First-principles data

HSE06 hybrid DFT gives chalcopyrite CdSnP2 (I-42d) a calculated energy band gap of 1.14 eV. As measured, CdSnP2 (I-42d) has a band gap of 1.17 eV (chalcopyrite, direct, lowest interband transition A).

r2SCAN meta-GGA gives Mg<sub>7</sub>Ga<sub>4</sub> (No. 187) a calculated energy band gap of 0.00 eV.

r2SCAN meta-GGA gives Ca<sub>3</sub>GeN<sub>3</sub> (No. 148) a calculated energy band gap of 0.80 eV.

HSEsol predicts that CdRh<sub>2</sub>O<sub>4</sub> (No. 227) has a calculated energy band gap of 2.72 eV.

HSE06+D3 predicts that ZnInAsS (No. 160) has a calculated energy band gap of 0.96 eV.

r2SCAN meta-GGA gives NiAs<sub>2</sub>O<sub>6</sub> (No. 162) a calculated energy band gap of 2.94 eV.

HSE06 hybrid DFT gives Al<sub>2</sub>SiTe (No. 122) a calculated energy band gap of 1.59 eV.

G0W0 with spin-orbit coupling predicts that scheelite-type RbReO<sub>4</sub> has a calculated energy band gap of 7.41 eV.